With r²SCAN, we obtain for a MgZn4Se5(210) slab (I-4) an IP of 6.07 eV.
With HSE, we obtain for BaV3O8 (P21/m) a calculated minimum direct band gap of 3.21 eV, a mass density of 4.25 g/cc and a signed distance to the hull of all other phases (positive above) of -5 meV per atom.
With HSE, we obtain for BaLaCuTe3 (Cmcm) a calculated energy gap of 1.37 eV.
With r²SCAN, we obtain for Y6In3O (Cmc21) an average volume per atom of 27.3 Å³ per atom.
Calculations on B1 magnesia with DD-r2SCANH yield a calculated energy gap of 8.65 eV. In experiments on it, the band gap is 7.8 eV (rock-salt, approximate).
Calculations on a B20 cobalt monogermanide(201) slab (P213) with r²SCAN yield a surface energy per unit area of 1.23 J m-2.
Calculations on strontium perrhenate (SrRe2O8) (P-3m1) with r²SCAN yield a heat of formation of -2.17 eV per atom.
With r²SCAN, we obtain for Sr16BeZn7P16 (P1) a mass density of 3.81 g/cc, a signed distance to the hull of all other phases (positive above) of 5 meV per atom and a cohesion energy of 3.53 eV per atom.